Simulation summary

InLiBr2I2 (P2/m), Zn_In, site fraction 1/4; PBE+D3(BJ); cell parameter a: 6.606 Å; b: 4.026 Å; unit-cell parameter c: 6.874 Å; ⟨d⟩ from the doped site to its 6 NNs: 2.773 Å; change in average atomic volume: -2.893 %